First-principles data

At the r²SCAN+D3(BJ)-ATM level, a 2D form of monoclinic Al3B5N5P3 (Cm, no. 8) (2-layer) (remark: doubtful) shows an IP of 4.9 eV.
According to r2SCAN meta-GGA, the neutral silicon vacancy in tetragonal CaIrCoSi2 (I-4m2, no. 119) (25-atom host supercell) has an electronic DOS in a window of about ±0.4 eV centered on the Fermi energy of 0.487 states/eV per atom.
At the DFT (PBEsol) level, the (110) surface of tetragonal ZrTi2Fe3 (P4/mmm, no. 123) (film thickness 6.3 Å) shows a mean nearest-neighbour (NN) spacing of 2.495 angstrom, a slab thickness d between the centres of the outermost atoms of 4.724 angstrom and a separation of the closest pair of atoms of 2.409 angstrom.
According to revTPSS, an oxygen-on-nitrogen substitution in tetragonal Sr2RhPtN (P4/mmm, no. 123) (25% O substitution) has an electronic DOS in a window of about ±0.4 eV centered on the Fermi energy of 0.357 states/eV per atom.
According to DFT (PBEsol), orthorhombic TiTaB3 (Cmcm, no. 63) has a formation enthalpy of -1.0 eV/atom.
At the DFT (PBEsol) level, monoclinic Ag3I2ClBr6 (C2/m, no. 12) shows a volume per atom of 29 Å3/atom.
According to HSE06 hybrid DFT, monoclinic InGa3As2Sb2 (C2, no. 5) has a calculated maximum gap around the Fermi energy of 0.702 eV and a calculated energy separation between the highest filled and lowest empty states of 0.702 eV.
At the PBEsol+DMFT level, a sheet of HfTi2VSe8 (P2/m) (2 layers) shows a highest long-lived on-site d-electron moment in the paramagnetic (PM) phase of 1.209 Bohr magnetons, a max. instantaneous d moment of 2.031 Bohr magnetons and an effective mass enhancement of 1.946.
At the HSE06 hybrid DFT level, a neutral Zn vacancy in RbAgZnS2 (Cmme) (40-atom cell, from the pure elements) (remark: doubtful: it includes the strain energy of another functional's geometry) shows a formation energy E_f of 4.6 eV.
At the optB88-vdW level, a neutral mercury-on-palladium antisite defect (11-fold site) in tetragonal Pd5HgAs (P4/mmm, no. 123) (28-atom host supercell) shows an electronic DOS in a window of about ±0.4 eV centered on the Fermi energy of 0.312 states/eV per atom.
At the SCAN level, orthorhombic Ti2Ru3Ir3Al4 (Imm2, no. 44) shows an electronic DOS in a window of about ±0.4 eV centered on the Fermi energy of 0.251 states/eV per atom.
According to OFR2, a silver-on-platinum substitution in monoclinic ScRh2PtB (P2/m, no. 10) (sublattice concentration 1/6) has an electronic DOS in a window of about ±0.4 eV centered on the Fermi energy of 0.305 states/eV per atom.
According to PET-OMat-S (machine-learned potential), the (010) surface of monoclinic W2Mo2Co (Cm, no. 8) (film thickness 6.3 Å) has a surface energy per unit area of 2.9 J/m².
According to r2SCAN meta-GGA, the (11-20) surface of rhombohedral Nb4Rh (R-3m, no. 166) (film thickness 9.1 Å) has a surface energy per unit area of 2.3 J/m².
According to DFT (PBEsol), tetragonal MgPd14In (P4/mmm, no. 123) has an electronic DOS in a window of about ±0.4 eV centered on the Fermi energy of 1.196 states/eV per atom.
According to PET-OMAD-S (machine-learned potential), a tantalum-on-silver substitution in tetragonal Ti2Ag (I4/mmm, no. 139) (sublattice concentration 1/9) has a substitution energy E_sub of 1.1 eV.